Simulation summary

According to r2SCAN, ScPtSi₂ (space group Pnma) has a shear modulus of elasticity of 68 GPa and a modulus of elasticity in tension of 176 GPa.

At the r2SCAN level, LiRuO₂ (space group C2/m) shows a shear modulus of elasticity of 56 GPa and a modulus of elasticity in tension of 146 GPa.

According to r2SCAN, YPdGe2 (space group Immm) has a shear modulus of elasticity of 50 GPa and a modulus of elasticity in tension of 129 GPa.

At the r²SCAN+rVV10 level, Ti2TaCo (space group P4/mmm) shows a shear modulus of elasticity of 61 GPa and a modulus of elasticity in tension of 163 GPa.

At the r²SCAN+rVV10 level, Rb₃ZrS₃ (space group C2/m) shows a shear modulus of elasticity of 7 GPa and a modulus of elasticity in tension of 20 GPa.

According to r²SCAN+D4, As₂SO₆ (space group P2₁2₁2) has a shear modulus of elasticity of 13 GPa and a modulus of elasticity in tension of 34 GPa.

At the r²SCAN+rVV10 level, PbGe₃ (space group P4̄m2) shows a shear modulus of elasticity of 33 GPa and a modulus of elasticity in tension of 82 GPa.

At the r2SCAN level, PrAgAs₂ (space group Pnma) shows a shear modulus of elasticity of 45 GPa and a modulus of elasticity in tension of 114 GPa.

According to r2SCAN, Mg2HgSe3 (space group Cc) has a shear modulus of elasticity of 16 GPa and a modulus of elasticity in tension of 44 GPa.

At the r2SCAN level, UNi₈ (space group I4/mmm) shows a shear modulus of elasticity of 64 GPa and a modulus of elasticity in tension of 175 GPa.

According to r²SCAN+rVV10, calcite-type AlBO3 (space group R-3c) has a shear modulus of elasticity of 156 GPa and a modulus of elasticity in tension of 381 GPa.

At the r2SCAN level, D019 MoRh₃ (space group P6₃/mmc) shows a shear modulus of elasticity of 143 GPa and a modulus of elasticity in tension of 370 GPa.

According to r²SCAN+U, MnAlGeO₅ (space group Pnnm) has a shear modulus of elasticity of 65 GPa and a modulus of elasticity in tension of 167 GPa.

At the r²SCAN+rVV10 level, GaAl3Sb4 (space group P-43m) shows a shear modulus of elasticity of 33 GPa and a modulus of elasticity in tension of 82 GPa.

At the r2SCAN level, K2PtC2 (space group P-3m1) shows a shear modulus of elasticity of 20 GPa and a modulus of elasticity in tension of 51 GPa.

At the r2SCAN level, ordered CdSe₀.₈S₀.₂ (space group P3m1) shows a shear modulus of elasticity of 15 GPa and a modulus of elasticity in tension of 42 GPa.

At the r2SCAN level, Ba3TiS5 (space group I4/mcm) shows a shear modulus of elasticity of 24 GPa and a modulus of elasticity in tension of 61 GPa.

According to r2SCAN, Na3CuO2 (space group Ibam) has a shear modulus of elasticity of 32 GPa and a modulus of elasticity in tension of 81 GPa.

At the r²SCAN+rVV10 level, LaNbSi (space group P4/nmm) shows a shear modulus of elasticity of 36 GPa and a modulus of elasticity in tension of 92 GPa.

According to r2SCAN, BiMgF₆ (space group R3̄) has a shear modulus of elasticity of 24 GPa and a modulus of elasticity in tension of 52 GPa.

According to LDA, Hf₂AlC MAX phase has a shear modulus of elasticity of 113 GPa and a modulus of elasticity in tension of 272 GPa.

At the r2SCAN level, SrZnBi2 (space group I4/mmm) shows a shear modulus of elasticity of 21 GPa and a modulus of elasticity in tension of 53 GPa.

According to r²SCAN+U, Bi₂FeO₆ (space group P312) has a shear modulus of elasticity of 65 GPa and a modulus of elasticity in tension of 168 GPa.

At the r2SCAN level, KCoO2 (space group P4/nmm) shows a shear modulus of elasticity of 23 GPa and a modulus of elasticity in tension of 62 GPa.